Simulation summary

compound	space group	case	theory	result
K7NbAs4	Pmn21	-	GGA-PBEsol	formation energy -0.45 eV/atom
GeO2	-	(001) film, thickness ~10 Å, Se replacing the outermost O atoms	HISS	calculated band gap 0.00 eV